DFT results

At the DFT-r2SCAN level, hexagonal Hg3S2Se (P63mc) ((0001)-plane biaxial strain: +2%) shows a volume of 27.9 Å³ per atom.
At the MACE-MPA-0 (machine-learned potential) level, orthorhombic Ca-La-Ir-Pt compound CaLaIrPt (Amm2) shows a volume of 23.9 Å³ per atom.